Calculated properties

1. Hf3Pt2PdZnIn2, thin (010)-oriented layer, about 13 Å thick ({10-10} on the underlying hexagonal axes), with Al for the outermost In: HSE06 calculated band gap 0.0 eV
2. Al4GaN3As2 (P1): SCAN (remark: doubtful: it includes the strain energy of another functional's geometry) formation energy -0.8 eV per atom
3. cubic Rb2LiInF6 (Fm-3m), calcium substitutional on rubidium, 1 in 8: r²SCAN substitution energy 0.0 eV
4. tetragonal SrZnRhSn2 (100) (P4/nmm), 6.9 Å film: r²SCAN work function 3.8 eV
5. tetragonal TiNi2Al5 (100) (I4/mmm), 5.9 Å film: HSE06 work function 4.6 eV
6. triclinic ScSeS (100) (P-1), 11.2 Å film: LDA (remark: doubtful: the k-mesh, or the interpolation on it, may be too coarse) electron affinity 4.1 eV
7. monoclinic Zr2CoSi2 (C2/m): r²SCAN lattice constant a 9.917 Å, lattice constant b 3.870 Å, lattice constant c 9.440 Å, density 6.217 g/cm³, mean distance to the nearest neighbour 2.464 Å, β of the conventional cell 118.7 °
8. trigonal FeC6Sn2N6 (P-3), 2D slab, 1 layer: HSE06+D3 calculated smallest direct gap 5.152 eV
9. α-GeSe (Pnma), Nb substituting for Ge, 6.25% Nb: rVV10 net spin moment of the cell 2.999 μB, largest spin moment on one atom 1.688 μB
10. NaPt3O4 (Pm-3n), C substituting for O, 1 in 16: r²SCAN lattice constant a 5.709 Å, mean distance from the doped site to its 3 nearest neighbours 1.910 Å, change in volume per atom 0.476 %
11. tetragonal FePt2Ni (I-4m2): PET-OMat-S (machine-learned potential) elastic constant C44 120.0 GPa, Poisson's ratio (Hill average) 0.304, longitudinal speed of sound in a polycrystal 4.548 km/s, transverse speed of sound in a polycrystal 2.416 km/s, elastic Debye temperature 339.8 K
12. monoclinic As2Te5 (C2/m), neutral arsenic vacancy defect, 35-atom cell: rVV10 density of states within about 0.4 eV of the Fermi level 0.405 states/eV per atom